DFT results

formula & symmetry & method & result \\
\hline
La2Ni4AuSi3 & P-4m2 & r2SCAN meta-GGA & Au 5d orbital occupancy per atom 9.6; EF-referenced center of mass of the occupied Au 5d partial DOS -5.24 eV; Si 3p orbital occupancy per atom 3.1; EF-referenced center of mass of the occupied Si 3p partial DOS -3.20 eV \\
RbHSeO4 & P212121 & r2SCAN meta-GGA & Rb 4p orbital occupancy per atom 6.0; DOS-weighted average of E − E_VBM over occupied Rb 4p states -7.59 eV; H 1s orbital occupancy per atom 0.4; DOS-weighted average of E − E_VBM over occupied H 1s states -6.87 eV; Se 4p orbital occupancy per atom 1.5; DOS-weighted average of E − E_VBM over occupied Se 4p states -4.85 eV \\
PtYbZn & Pnma & r2SCAN meta-GGA & Zn 3d orbital occupancy per atom 10; EF-referenced center of mass of the occupied Zn 3d partial DOS -7.40 eV \\
Ce2PdSi3 & P6/mmm & r2SCAN meta-GGA & Si 3p orbital occupancy per atom 2.9; EF-referenced center of mass of the occupied Si 3p partial DOS -3.18 eV \\
CrMg2O8V3 & R-3 & r2SCAN+U & Cr 3d orbital occupancy per atom 4.1; DOS-weighted average of E − E_VBM over occupied Cr 3d states -3.14 eV; V 3d orbital occupancy per atom 3.1; DOS-weighted average of E − E_VBM over occupied V 3d states -2.59 eV; O 2p orbital occupancy per atom 5.2; DOS-weighted average of E − E_VBM over occupied O 2p states -4.58 eV \\
CoInRuSc & F-43m & r2SCAN meta-GGA & In 5s orbital occupancy per atom 1.1; EF-referenced center of mass of the occupied In 5s partial DOS -6.26 eV; In 5p orbital occupancy per atom 2.4; EF-referenced center of mass of the occupied In 5p partial DOS -2.80 eV \\
Cd3Se2Te & Fdd2 & r2SCAN+rVV10 & Se 4p orbital occupancy per atom 5.2; DOS-weighted average of E − E_VBM over occupied Se 4p states -2.21 eV \\
Ni2Se3Sn & R-3m & r2SCAN+rVV10 & Ni 3d orbital occupancy per atom 8.7; EF-referenced center of mass of the occupied Ni 3d partial DOS -2.64 eV; Sn 5s orbital occupancy per atom 1.9; EF-referenced center of mass of the occupied Sn 5s partial DOS -7.03 eV; Sn 5p orbital occupancy per atom 2.0; Se 4p orbital occupancy per atom 4.4 \\